DFT results

According to r2SCAN+rVV10, one triplet O2 molecule in Zr₂Al₂O₇ in the amorphous state (at one cell's bottleneck, centred 1.18 Å from the nearest atom of the undisturbed glass, closest contact O to Al 1.89 Å, at the transition state) (remark: a learned potential made the glass; bonds of the glass change; the search can miss sites where the gas takes an electron or reacts; for the intact gas, which may also react with the glass; the gas is partly an ion, which semilocal DFT favours; some of the gas's spin passes to the glass; a lower path may be missing) has a net molecular charge (Bader) of -0.50 e, a fraction of the free-molecule spin retained on the molecule of 0.73, an intramolecular bond length of 1.284 angstrom, a maximum atomic displacement of the glass of 1.27 angstrom, a ΔE_strain of the amorphous host of 3.81 eV and a residual strain energy E_strain after removing the gas of 1.55 eV.
According to r2SCAN+rVV10, one HF molecule in amorphous SiOₓ with x = 1.5 (modelled as Si44O66) (at one cell's bottleneck, in a ring of 8 Si and 7 O atoms, centred 1.81 Å from the nearest atom of the undisturbed glass, closest contact H to O 1.68 Å, at the transition state) (remark: the glass is a bond-switching model) has a net molecular charge (Bader) of -0.04 e, an intramolecular bond length of 0.955 angstrom, a maximum atomic displacement of the glass of 0.74 angstrom and a ΔE_strain of the amorphous host of 0.62 eV.